First-principles data

| formula | symmetry | case | method | result |
|---|---|---|---|---|
| SnPbSc$_{2}$O$_{6}$ | R3, #146 | biaxial ε$_{∥}$ = +3%, (0001) plane | optB88-vdW | energy relative to the unstrained cell 20.39 meV/atom; mean in-plane stress, positive in tension 8.302 GPa |
| brownmillerite barium indium oxide | - | biaxial ε$_{∥}$ = -1%, (001) plane | r2SCAN | energy relative to the unstrained cell 2.045 meV/atom; mean in-plane stress, positive in tension -1.950 GPa |
| rock-salt NaF | Fm-3m | +3% biaxial strain in the (111) plane | PBEsol+D3 | energy relative to the unstrained cell 5.843 meV/atom; mean in-plane stress, positive in tension 2.414 GPa |
| RbHS | P21/m | +0.75% biaxial strain in the (010) plane | r2SCAN+D3(BJ)-ATM | energy relative to the unstrained cell 0.196 meV/atom; mean in-plane stress, positive in tension 0.164 GPa |
| Sc$_{2}$S$_{2}$Te | Immm, #71 | biaxial ε$_{∥}$ = +1.5%, (100) plane | r2SCAN | energy relative to the unstrained cell 4.043 meV/atom; mean in-plane stress, positive in tension 1.768 GPa |
| AgAlTe2 | I-42d | +1.6% uniaxial strain along [110], other dimensions held | PBEsol | energy relative to the unstrained cell 1.835 meV/atom; uniaxial stress, positive in tension 1.217 GPa |
| ordered Mg$_{0.5}$Zn$_{0.5}$Te | P$\bar{4}$m2, #115 | biaxial ε$_{∥}$ = +0.5%, (100) plane | AM05 | energy relative to the unstrained cell 0.471 meV/atom; mean in-plane stress, positive in tension 0.380 GPa |
| Zn$_{4}$CdSe$_{2}$Te$_{3}$ | R3m, #160 | +1% uniaxial strain parallel to [1$\bar{1}$00] | r2SCAN | energy relative to the unstrained cell 0.533 meV/atom; uniaxial stress, positive in tension 0.621 GPa |
| CsCl-type H$_{4}$NF | - | +1.5% shear deformation between [110] and [001] | PBEsol | energy relative to the unstrained cell 0.082 meV/atom; shear stress 0.312 GPa |
| diamond (carbon) | - | biaxial ε$_{∥}$ = -3%, (110) plane | LCBOP (force field) | energy relative to the unstrained cell 44.18 meV/atom; mean in-plane stress, positive in tension -45.36 GPa |
| ordered MgSe$_{0.4}$Te$_{0.6}$ | I$\bar{4}$m2, #119 | -1.6% uniaxial strain parallel to [001] | PBEsol | energy relative to the unstrained cell 0.399 meV/atom; uniaxial stress, positive in tension -0.256 GPa |
| FeNaS$_{3}$ | R$\bar{3}$, #148 | biaxial ε$_{∥}$ = -2%, (0001) plane | PBEsol | energy relative to the unstrained cell 6.339 meV/atom; mean in-plane stress, positive in tension -2.750 GPa |